Formula, Symmetry, System, Method, Remark, net μ_spin per cell [μB], Highest spin magnetic moment among all atomic sites [μB]
Y3Sc4InN8, Pm, "neutral V_Sc (site 3 of 4), 32-atom cell", DFT (PBEsol), "doubtful: the moment doesn't fit the electron count, so bands are partly filled on this k-mesh", 1.52, 0.190
Al2PAs, R3m, "neutral P vacancy, 52-atom cell", DFT (PBEsol), -, 0.998, 0.046
NaAg3Li4S4, P-43m, "Pb substituting for Li (site 1 of 2), 12.5% Pb", DFT (PBE), doubtful, 0.173, 0.013
LaYP2O8, I-4m2, "neutral V_P (site 1 of 2), 36-atom cell", DFT (PBE), -, 1, 0.378
In4GaAs5, Cm, "neutral As-on-In antisite (site 2 of 2), 30-atom cell", DFT (PBE), -, 0.086, 0.010
CdMgZn2Se2Te2, Cmm2, "neutral Zn vacancy, 32-atom cell", DFT (PBE), "doubtful: the moment doesn't fit the electron count, so bands are partly filled on this k-mesh", 0.506, 0.047
ZrMo3Te8, Pm, "Fe substituting for Mo (site 2 of 3), 1 in 6", HSEsol, -, 1.683, 3.202
PbBr2, P3m1, "neutral Br_Pb (site 2 of 3), 36-atom cell", DFT-LDA, "doubtful: the moment doesn't fit the electron count, so bands are partly filled on this k-mesh", 0.648, 0.183
ε-InSe, P-6m2, "neutral Se-on-In antisite (site 2 of 2), under +2% of biaxial strain in the (0001) plane, 32-atom cell", PBE+D3(BJ), "doubtful: the moment doesn't fit the electron count, so bands are partly filled on this k-mesh", 0.652, 0.162
ordered Mg0.5Zn0.5O, P-6m2, "N_O (next to 3 Mg and 2 Zn), 25% N", revPBE, "doubtful: the moment doesn't fit the electron count, so bands are partly filled on this k-mesh", 0.885, 0.406
Cs2PtI6, Fm-3m, "Al substituting for Pt, 1 in 4", DFT (PBEsol), doubtful, 0.418, 0.024
InGa3Te2Se2, P3m1, "Hg_Ga (next to 1 Ga and 3 Se), 1 in 12", PBE+D3, doubtful, 0.000, 0.000